Simulation summary

When ordered Hf0.5Zr0.5SSe (Pm) (uniaxial strain ε = +2.4% along [010]) is calculated with DFT-LDA, the E(ε) − E(0) is 5.069 meV atom⁻¹ and the σ_uniaxial (tensile > 0) is 3.022 GPa.
When chalcopyrite MgSiN2 (biaxially strained by -3.6% in the (001) plane, cell otherwise fixed) is calculated with CHGNet 0.3.0 (machine-learned potential), the lowest Γ-point phonon frequency excluding acoustic modes (imaginary reported as negative) is 230.5 1/cm.
We ran DFT-LDA on NiMnSb (I-4m2) (remark: not the ground state) and found that its formation energy from the elements is 0.0 eV/atom.
We ran DFT (PBE) on ScGaN2 (P3m1) and found that its formation energy from the elements is -0.9 eV/atom.